Calculated properties

monoclinic K3BP2 in C2/c, neutral V_P defect, 24-atom supercell
functional: WC
net spin moment of the cell: 1 μB
largest spin moment on one atom: 0.274 μB

orthorhombic PdSr2O4 in Pbam, N_O defect (next to 1 Pd), substitution level 1/16
functional: DFT (r2SCAN)
net spin moment of the cell: 1 μB
largest spin moment on one atom: 0.685 μB

SrPdBi2O6 in R3, Lu substituting for Sr, 1 in 4
functional: rSCAN
net spin moment of the cell: 0.928 μB
largest spin moment on one atom: 0.196 μB

ilmenite-type TiNiO3, Pt_Ni defect, substitution level 1/8
functional: DFT (PBEsol)
remark: not the ground state
net spin moment of the cell: 14 μB
largest spin moment on one atom: 1.496 μB